First-principles data

| Formula | Space group | Case | Functional | Result | observed |
|---|---|---|---|---|---|
| orthorhombic ordered BaSn₀.₅Ge₀.₅ | Amm2 | (001) plane strained biaxially by +0.75% | DFT-r2SCAN | volume 37.0 Å³/atom | - |
| CaO | - | uniaxially strained by -1.5% along [110] | TASK | theoretical Eg 5.24 eV | unstrained CaO (NaCl type, Fm-3m): band gap = 7.0 eV (approximate value) |
| trigonal ZrSnPtS₆ | P3m1 | shear strain of +1.5% between the [112̄0] and [11̄00] directions | r2SCAN+D3(BJ) | mean NN distance 2.497 angstrom; minimum first-shell distance around Zr 2.546 angstrom; maximum distance from Zr to its first-shell neighbors 2.559 angstrom | - |
| tetragonal Ta₂Ge | I4/mcm | - | r2SCAN+SOC | theoretical Eg 0.00 eV | Ta2Ge (phase not stated): band gap = 0 eV (a metal, no gap) |